First-principles data

| Crystal | Space group | System | Theory | Remark | Result |
|---|---|---|---|---|---|
| Ta6Mo(10-10) surface | No. 148 | 10.5 Å slab | r²SCAN | - | density of states within about 0.2 eV of the Fermi level 1.094 states/eV per atom |
| MnBi2S4 | No. 141 | - | DD-r²SCANH | - | calculated widest gap near the Fermi level 2.089 eV; calculated gap between filled and empty levels 2.089 eV; largest spin moment on one atom 4.281 μB |
| Ti6Si3N2 | No. 12 | - | r²SCAN | - | formation energy -0.96 eV/atom |
| V2Mn3Ru3 | No. 160 | neutral manganese-site vacancy (v_Mn) (next to 1 Mn, 7 Ru and 6 V), pure-element reservoirs, 32-atom supercell | PET-OMat-S (machine-learned potential) | - | formation energy 1.65 eV |
| In3AlAs2Sb2 | P3m1 | (11-20) surface, 10.9 Å film | PBEsol | - | surface energy 0.34 J/m2 |
| NaLi4NBr2 | No. 166 | neutral lithium-site vacancy (V_Li) (6-fold site), 32-atom supercell | r²SCAN | - | mean outward shift of the defect site's first shell of neighbours -0.257 Å; largest shift of a host atom 0.629 Å |
| ZrSeTe | - | iodine substituting for selenium (I_Se) in a sheet, site fraction 1/12 | PBEsol | doubtful | substitution energy 0.29 eV |
| ordered Mg0.75Zn0.25O | No. 215 | copper substituting for zinc (Cu_Zn), site fraction 1/4 | revTPSS | doubtful: it includes the strain energy of another functional's geometry | substitution energy 2.83 eV |
| AgZnAsO4 | I-4 | - | r²SCAN+rVV10 | doubtful: it includes the strain energy of another functional's geometry | formation energy -1.25 eV/atom |
| ordered Cd0.25Zn0.75S0.75Te0.25(010) surface | No. 8 | 7.9 Å slab | HSE12s | - | calculated smallest direct gap 2.976 eV |
| V4SiSb2 | I4/mcm | (101) surface, 8.4 Å film | r²SCAN | - | density of states within about 0.2 eV of the Fermi level 0.753 states/eV per atom |
| Fe2Co2PtNi | P-3m1 | (11-20) surface, 8.1 Å film | EAM (force field) | - | surface energy 2.14 J/m2 |
| Mn3Co2IrSi6 | No. 12 | - | MACE-MPA-0 (machine-learned potential) | - | shear modulus (Hill average) 81.78 GPa; Young's modulus (Hill average) 221.0 GPa; highest zone-centre vibration of the computed cell 351.8 cm⁻¹; energy of mixing from MnCoSi2 and MnIrSi2 in the P4/mmm structure 3.801 meV/atom; Poisson's ratio (Hill average) 0.351; longitudinal speed of sound in a polycrystal 6.603 km/s |
| MgAgSn | F-43m | neutral Mg-on-Ag antisite, 24-atom cell | PBEsol | - | density of states within about 0.4 eV of the Fermi level 0.329 states/eV per atom |
| Co6AgCu | C2/m | neutral Ag vacancy, 32-atom cell, from the pure elements | BEEF-vdW | doubtful: it includes the strain energy of another functional's geometry | formation energy -0.13 eV |
| V2Sn | No. 139 | - | r²SCAN | - | density of states within about 0.2 eV of the Fermi level 0.637 states/eV per atom; mean Fermi velocity 3.373 10⁵ m/s |
| NbWSSe3 | No. 31 | nanosheet, 4-layer-thick film | r²SCAN+D3(BJ) | - | density of states within about 0.2 eV of the Fermi level 0.409 states/eV per atom |
| Nb3S | No. 5 | zirconium substituting for niobium (Zr_Nb) (4-fold site), site fraction 1/24 | vdW-DF-C09 | doubtful: it includes the strain energy of another functional's geometry | substitution energy -0.47 eV |
| UAsS(100) surface | No. 139 | 7.6 Å slab | LDA | - | surface energy 1.20 J/m2 |
| Hf2ZrIrN | Cmcm | Pb substituting for Ir, 1 in 6 | OFR2 | doubtful: it includes the strain energy of another functional's geometry | substitution energy 2.58 eV |
| Ti3GaN(100) surface | No. 127 | 11.3 Å slab | r²SCAN+SOC | - | density of states within about 0.2 eV of the Fermi level 0.910 states/eV per atom |
| Ba2Nb5O9 | No. 123 | indium substituting for niobium (In_Nb) (5-fold site), site fraction 1/10 | r²SCAN+SOC | - | density of states within about 0.4 eV of the Fermi level 0.202 states/eV per atom |
| NbW3S3Se5 | No. 6 | - | HSE06 | - | density of states within about 0.4 eV of the Fermi level 0.179 states/eV per atom |
| YIrInGa4 | P4/mmm | - | PBEsol | - | density of states within about 0.4 eV of the Fermi level 0.302 states/eV per atom |